Computed values

formula	symmetry	system	functional	remark	result
Cd4Te3Se	R3m	interstitial Se, in the growth that favours it most	r2SCAN+rVV10 with HSE06 band edges	further charges may be stable	formation energy with the Fermi level at midgap 1.41 eV
Sr2CeO4	Pbam	(010) surface, ending in O over Sr, from the bulk band edges	HSE06	-	electron affinity 0.81 eV
trigonal Ca2MgO3	P-3m1, no. 164	Ca_Mg, in the growth that favours it most	r2SCAN with HSE06 band edges	-	formation energy in the 0 charge state with the Fermi level at the valence band maximum 0.02 eV
trigonal SrSnTeO6(11-22)	P312, no. 149	terminated by O over O	r2SCAN	-	γ_surf 1.07 J m⁻²
triclinic Ca2ZrTiGe2O10(110)	P-1, no. 2	terminated by O over O, O, O and Ca2ZrTiGe2O2, from the bulk band edges	r2SCAN	-	electron affinity 3.74 eV
tetragonal ZrMnRh2(001)	P4/mmm, no. 123	terminated by a half layer of Rh over ZrMn	r2SCAN	-	magnetic moment within the atomic spheres of the uppermost Rh atoms 0.47 μB; magnetic moment within the atomic spheres of the uppermost Mn atoms 3.98 μB
ZrSi2	Cmcm	(001) surface, ending in half a plane of ZrSi2 over ZrSi2	r2SCAN	-	outward shift δz of outer Zr atoms with respect to mid-slab -0.10 angstrom
tetragonal BaY2PtO5(001)	P4/mbm, no. 127	terminated by a half layer of O over Y2O and, on the other side, terminated by a half layer of O over BaPt	r2SCAN	-	mean E_surf 1.48 J m⁻²; surface LUMO depth below the bulk conduction band minimum 1.80 eV; azimuthally averaged mean surface stress (tensile > 0) 0.0 N/m
trigonal LiPdGaF6(0001)	P-31c, no. 163	terminated by a half layer of Pd over 3 F, from the bulk band edges	HSE06	-	ionisation energy 9.79 eV
2H-NbSe2	P63/mmc	dilute B solute on Se's site	r2SCAN+rVV10	-	E_sol at the solubility limit 2.90 eV; ΔV 0.0 Å³ per solute atom
cubic V3Al	Pm-3n, no. 223	v_V×, V-rich	r2SCAN	-	formation enthalpy 2.48 eV
tetragonal Co2B (dicobalt boride)	I4/mcm, no. 140	tungsten dissolved at low concentration	r2SCAN	it replaces Co	E_sol at the solubility limit 1.33 eV; ΔV 6.2 Å³ per solute atom; impurity magnetic moment 0.1 μB
tetragonal diplatinum silicide	-	germanium dissolved at low concentration	r2SCAN	it replaces Si	E_sol at the solubility limit 0.05 eV; ΔV 3.4 Å³ per solute atom
γ-CuMoO4	P-1	(001) surface, ending in O over O, Cu, O, O, Mo, Cu, O, O, Mo, 2 O, O and O	r2SCAN	-	γ_surf 0.48 J m⁻²
Ru2HfSi	Fm-3m	B on Si's site	r2SCAN with HSE06 band edges	-	E(-1/0) - E_VBM 0.00 eV; E_CBM - E(-1/0) 0.84 eV
monoclinic Ti2Pt2SnSi	Pm, no. 6	-	r2SCAN with HSE06 band edges	-	p-type Fermi-level pinning energy relative to the valence band maximum -0.26 eV; EC − EF at the n-type dopability limit -0.03 eV